DFT results

formula & symmetry & case & functional & remark & isotropic ²⁹Si hyperfine parameter A$_{iso}$ [MHz] & ²⁹Si anisotropic hyperfine parameter b (with A∥ = a + 2b) [MHz] \\
\hline
diamond cubic Si & Fd-3m & Ge on Si's site next to interstitial Cu, charge 0, spin 1/2, about C2v symmetry, nucleus: Si with 4 Si at 2.35 to 2.39 Å and 1 Cu at 2.42 Å, 2.42 Å from the atom with the most spin, mean of 2 alike & HSE06 & probably depends on the cell's size; the isotropic part lacks core polarization & -28.9 & 0.41 \\
4H-silicon carbide & - & substitutional Cl impurity at the C site paired with a substitutional vanadium impurity at the Si site, 4H polytype, charge +3, spin 1/2, on the quasi-cubic site of C and the quasi-cubic site of Si, about Cs symmetry, nucleus: Si with 4 C at 1.85 to 1.94 Å and 1 V at 2.62 Å, 2.62 Å from the atom with the most spin, mean of 2 alike & DD-PBE0 on HSE06 geometries & the isotropic part lacks core polarization & -27.0 & -1.04 \\